DFT results

When Cs4CuBr3 [Cmmm, orthorhombic] is calculated with DFT (PBEsol), the shear modulus (Hill average) is 5.11 GPa, the Young's modulus (Hill average) is 13.25 GPa, the highest zone-centre vibration of the computed cell is 80.07 cm⁻¹, the Poisson's ratio (Hill average) is 0.295, the longitudinal speed of sound in a polycrystal is 2.179 km/s and the transverse speed of sound in a polycrystal is 1.174 km/s. When a Br substitutional on I (next to 1 In, 3 K and 2 Na) in K2NaInI4 [P2/m, monoclinic] (dopant: Br, 12.5%) is calculated with HSE06 hybrid DFT, the computed widest gap near the Fermi level is 3.486 eV and the computed gap between filled and empty levels is 3.486 eV. When the Pd3Au3Ga2(10-10) surface [P-62m, hexagonal] (slab thickness = 18.3 Å) is calculated with r2SCAN meta-GGA, the computed band gap is 0.00 eV. We ran DFT (PBEsol) on a P substitutional on Se (site 4 of 8) in Cu4Ga3AlSe8 [P1, triclinic] (site fraction 1/16) and found that its substitution energy is 0.84 eV. We ran vdW-DF2 on Mg4SnTeSe4 [Cm] (remark: doubtful) and found that its hole mass (harmonic mean over directions) is 1.210 m_e. We ran DFT (PBEsol) on FrCdP [P4/nmm, tetragonal] and found that its computed band gap is 0.29 eV. We ran WC on a Pb substitutional on In in a sheet of InGaSeTe (site fraction 1/9) (remark: doubtful) and found that its net spin moment of the cell is 0.454 μB and its largest spin moment on one atom is 0.069 μB. When the SrPdAgSi2(100) surface [I-4m2, tetragonal] (slab thickness = 8.7 Å) is calculated with HSE06 hybrid DFT, the computed band gap is 0.00 eV. We ran DFT (PBEsol) on neutral Cu on the S site (next to 2 Cu, 1 Ga and 1 Mn) in CuMnGaS3 [P1, triclinic] (cell size N_atoms = 36) and found that its net spin moment of the cell is 1 μB and its largest spin moment on one atom is 3.917 μB. When the cubic ZnTe(110) surface (slab thickness = 12.8 Å) is calculated with HSE06@PBE, the electron affinity is 3.18 eV. When ZnTe (cubic, F-43m) is measured, the electron affinity is 3.53 eV (298 K). When the La3Pt2CuIn3(10-10) surface [P-62m, hexagonal] (slab thickness = 13.3 Å) is calculated with DFT (PBEsol), the work function is 2.87 eV. When the Sr3PbTe4(110) surface [P4/mmm, tetragonal] (slab thickness = 13.1 Å) is calculated with r2SCAN meta-GGA, the electron affinity is 2.77 eV.